First-principles data

1. ordered K$_{1.5}$Na$_{1.5}$As in P2$_{1}$/m, monoclinic, temperature: 300: r²SCAN+rVV10 lattice contribution to the thermal conductivity at 300 K, maximized over direction (Boltzmann equation, r2SCAN functional) 0.84 W/mK, 300 K lattice thermal conductivity (LTC) in the lowest-κ direction from r2SCAN Boltzmann transport calculations 0.67 W/mK, ratio of maximum to minimum directional lattice thermal conductivity at 300 K from the Boltzmann transport equation with the r2SCAN functional 1.26, average lattice thermal conductivity κ$_{L}$ at 300 K without isotope scattering (Boltzmann transport equation, r2SCAN) 0.76 W/mK, r2SCAN+vdW average phonon linewidth-to-frequency ratio at 300 K 6.2 %, relative coherence contribution to the lattice thermal conductivity at 300 K (dispersion-corrected r2SCAN) 36 %
2. CdNaSb in F$\bar{4}$3m, cubic, temperature: 300: r2SCAN lattice contribution to the thermal conductivity at 300 K, maximized over direction (Boltzmann equation, r2SCAN functional) 2.05 W/mK, average lattice thermal conductivity κ$_{L}$ at 300 K without isotope scattering (Boltzmann transport equation, r2SCAN) 2.06 W/mK, four-phonon scattering fraction for heat-carrying modes at 300 K from the Boltzmann transport equation with r2SCAN 10 %, phonon MFP at 50% of cumulative κ$_{L}$ at 300 K from the Boltzmann transport equation with r2SCAN 30.3 nm
3. rhombohedral lanthanum gallium oxide, temperature: 300: r2SCAN lattice contribution to the thermal conductivity at 300 K, maximized over direction (Boltzmann equation, r2SCAN functional) 4.06 W/mK, 300 K lattice thermal conductivity (LTC) in the lowest-κ direction from r2SCAN Boltzmann transport calculations 3.17 W/mK, ratio of maximum to minimum directional lattice thermal conductivity at 300 K from the Boltzmann transport equation with the r2SCAN functional 1.28, average lattice thermal conductivity κ$_{L}$ at 300 K without isotope scattering (Boltzmann transport equation, r2SCAN) 3.47 W/mK, average phonon linewidth-to-frequency ratio at 300 K from the Boltzmann transport equation with r2SCAN 3.7 %, relative coherence contribution to the lattice thermal conductivity at 300 K (BTE, r2SCAN) 15 %
4. TlBO3 in R-3c, temperature: 300: r2SCAN lattice contribution to the thermal conductivity at 300 K, maximized over direction (Boltzmann equation, r2SCAN functional) 6.72 W/mK, 300 K lattice thermal conductivity (LTC) in the lowest-κ direction from r2SCAN Boltzmann transport calculations 6.38 W/mK, ratio of maximum to minimum directional lattice thermal conductivity at 300 K from the Boltzmann transport equation with the r2SCAN functional 1.05, average lattice thermal conductivity κ$_{L}$ at 300 K without isotope scattering (Boltzmann transport equation, r2SCAN) 6.54 W/mK, mean relative phonon linewidth at 300 K (r2SCAN) 2.0 %, phonon MFP at 50% of cumulative κ$_{L}$ at 300 K from the Boltzmann transport equation with r2SCAN 27.1 nm
5. RaGeTeO$_{6}$ in P312, trigonal, temperature: 300: r2SCAN lattice contribution to the thermal conductivity at 300 K, maximized over direction (Boltzmann equation, r2SCAN functional) 9.52 W/mK, lowest directional κ$_{L}$ at 300 K (r2SCAN) 3.98 W/mK, r2SCAN anisotropy ratio (max/min) of the lattice thermal conductivity κ$_{L}$ at 300 K 2.4, average lattice thermal conductivity κ$_{L}$ at 300 K without isotope scattering (Boltzmann transport equation, r2SCAN) 7.78 W/mK, average phonon linewidth-to-frequency ratio at 300 K from the Boltzmann transport equation with r2SCAN 1.1 %, phonon MFP at 50% of cumulative κ$_{L}$ at 300 K from the Boltzmann transport equation with r2SCAN 22.2 nm
6. Li3VO4 in P63mc, temperature: 300: r2SCAN lattice contribution to the thermal conductivity at 300 K, maximized over direction (Boltzmann equation, r2SCAN functional) 20.49 W/mK, 300 K lattice thermal conductivity (LTC) in the lowest-κ direction from r2SCAN Boltzmann transport calculations 13.67 W/mK, ratio of maximum to minimum directional lattice thermal conductivity at 300 K from the Boltzmann transport equation with the r2SCAN functional 1.50, average lattice thermal conductivity κ$_{L}$ at 300 K without isotope scattering (Boltzmann transport equation, r2SCAN) 16.19 W/mK, average phonon linewidth-to-frequency ratio at 300 K from the Boltzmann transport equation with r2SCAN 1.2 %, relative coherence contribution to the lattice thermal conductivity at 300 K (BTE, r2SCAN) 3 %
7. Au$_{2}$MgO$_{4}$ in C2/c, monoclinic, temperature: 300: r2SCAN lattice contribution to the thermal conductivity at 300 K, maximized over direction (Boltzmann equation, r2SCAN functional) 7.89 W/mK, 300 K lattice thermal conductivity (LTC) in the lowest-κ direction from r2SCAN Boltzmann transport calculations 5.23 W/mK, ratio of maximum to minimum directional lattice thermal conductivity at 300 K from the Boltzmann transport equation with the r2SCAN functional 1.51, average lattice thermal conductivity κ$_{L}$ at 300 K without isotope scattering (Boltzmann transport equation, r2SCAN) 6.16 W/mK, mean relative phonon linewidth at 300 K (r2SCAN) 2.2 %, relative coherence contribution to the lattice thermal conductivity at 300 K (BTE, r2SCAN) 5 %
8. lithium metatitanate (Li$_{2}$TiO$_{3}$) in Cmc2$_{1}$, orthorhombic, temperature: 300: r2SCAN lattice contribution to the thermal conductivity at 300 K, maximized over direction (Boltzmann equation, r2SCAN functional) 15.52 W/mK, average lattice thermal conductivity κ$_{L}$ at 300 K without isotope scattering (Boltzmann transport equation, r2SCAN) 12.28 W/mK, four-phonon scattering fraction for heat-carrying modes at 300 K from the Boltzmann transport equation with r2SCAN 6 %, phonon MFP at 50% of cumulative κ$_{L}$ at 300 K from the Boltzmann transport equation with r2SCAN 28.5 nm
9. dilithium hexafluorozirconate (Li$_{2}$ZrF$_{6}$) in C2/c, monoclinic, temperature: 300: r2SCAN lattice contribution to the thermal conductivity at 300 K, maximized over direction (Boltzmann equation, r2SCAN functional) 2.69 W/mK, average lattice thermal conductivity κ$_{L}$ at 300 K without isotope scattering (Boltzmann transport equation, r2SCAN) 2.21 W/mK, four-phonon scattering fraction for heat-carrying modes at 300 K from the Boltzmann transport equation with r2SCAN 12 %, phonon MFP at 50% of cumulative κ$_{L}$ at 300 K from the Boltzmann transport equation with r2SCAN 7.1 nm
10. SrLaAlO4 in I4mm, temperature: 300: r2SCAN lattice contribution to the thermal conductivity at 300 K, maximized over direction (Boltzmann equation, r2SCAN functional) 10.03 W/mK, average lattice thermal conductivity κ$_{L}$ at 300 K without isotope scattering (Boltzmann transport equation, r2SCAN) 9.20 W/mK, four-phonon scattering fraction for heat-carrying modes at 300 K from the Boltzmann transport equation with r2SCAN 6 %, phonon MFP at 50% of cumulative κ$_{L}$ at 300 K from the Boltzmann transport equation with r2SCAN 51.5 nm
11. BaS2 in C2/c, temperature: 300: r2SCAN lattice contribution to the thermal conductivity at 300 K, maximized over direction (Boltzmann equation, r2SCAN functional) 3.18 W/mK, average lattice thermal conductivity κ$_{L}$ at 300 K without isotope scattering (Boltzmann transport equation, r2SCAN) 3.00 W/mK, four-phonon scattering fraction for heat-carrying modes at 300 K from the Boltzmann transport equation with r2SCAN 10 %, phonon MFP at 50% of cumulative κ$_{L}$ at 300 K from the Boltzmann transport equation with r2SCAN 23.8 nm
12. Zn$_{3}$NaK$_{2}$P$_{3}$ in P$\bar{6}$m2, hexagonal, temperature: 300: r2SCAN lattice contribution to the thermal conductivity at 300 K, maximized over direction (Boltzmann equation, r2SCAN functional) 4.57 W/mK, lowest directional κ$_{L}$ at 300 K (r2SCAN) 1.25 W/mK, r2SCAN anisotropy ratio (max/min) of the lattice thermal conductivity κ$_{L}$ at 300 K 3.6, average lattice thermal conductivity κ$_{L}$ at 300 K without isotope scattering (Boltzmann transport equation, r2SCAN) 3.54 W/mK, average phonon linewidth-to-frequency ratio at 300 K from the Boltzmann transport equation with r2SCAN 1.9 %, phonon MFP at 50% of cumulative κ$_{L}$ at 300 K from the Boltzmann transport equation with r2SCAN 13.2 nm
13. BaTe$_{2}$O$_{5}$ in P2/c, monoclinic, temperature: 300: r2SCAN lattice contribution to the thermal conductivity at 300 K, maximized over direction (Boltzmann equation, r2SCAN functional) 2.86 W/mK, average lattice thermal conductivity κ$_{L}$ at 300 K without isotope scattering (Boltzmann transport equation, r2SCAN) 1.95 W/mK, four-phonon scattering fraction for heat-carrying modes at 300 K from the Boltzmann transport equation with r2SCAN 10 %, phonon MFP at 50% of cumulative κ$_{L}$ at 300 K from the Boltzmann transport equation with r2SCAN 11.4 nm
14. Th$_{3}$AgAsO$_{5}$ in P4/nmm, tetragonal, temperature: 300: r2SCAN lattice contribution to the thermal conductivity at 300 K, maximized over direction (Boltzmann equation, r2SCAN functional) 6.42 W/mK, average lattice thermal conductivity κ$_{L}$ at 300 K without isotope scattering (Boltzmann transport equation, r2SCAN) 4.98 W/mK, four-phonon scattering fraction for heat-carrying modes at 300 K from the Boltzmann transport equation with r2SCAN 7 %, phonon MFP at 50% of cumulative κ$_{L}$ at 300 K from the Boltzmann transport equation with r2SCAN 9.0 nm
15. La$_{4}$O$_{5}$S in P$\bar{3}$m1, trigonal, temperature: 300: r2SCAN lattice contribution to the thermal conductivity at 300 K, maximized over direction (Boltzmann equation, r2SCAN functional) 3.22 W/mK, 300 K lattice thermal conductivity (LTC) in the lowest-κ direction from r2SCAN Boltzmann transport calculations 2.46 W/mK, ratio of maximum to minimum directional lattice thermal conductivity at 300 K from the Boltzmann transport equation with the r2SCAN functional 1.31, average lattice thermal conductivity κ$_{L}$ at 300 K without isotope scattering (Boltzmann transport equation, r2SCAN) 2.97 W/mK, average phonon linewidth-to-frequency ratio at 300 K from the Boltzmann transport equation with r2SCAN 3.5 %, relative coherence contribution to the lattice thermal conductivity at 300 K (BTE, r2SCAN) 9 %
16. Ce2SbON in P42/mmc, temperature: 300: r2SCAN lattice contribution to the thermal conductivity at 300 K, maximized over direction (Boltzmann equation, r2SCAN functional) 10.30 W/mK, lowest directional κ$_{L}$ at 300 K (r2SCAN) 2.66 W/mK, r2SCAN anisotropy ratio (max/min) of the lattice thermal conductivity κ$_{L}$ at 300 K 3.9, average lattice thermal conductivity κ$_{L}$ at 300 K without isotope scattering (Boltzmann transport equation, r2SCAN) 7.80 W/mK, average phonon linewidth-to-frequency ratio at 300 K from the Boltzmann transport equation with r2SCAN 1.5 %, relative coherence contribution to the lattice thermal conductivity at 300 K (BTE, r2SCAN) 2 %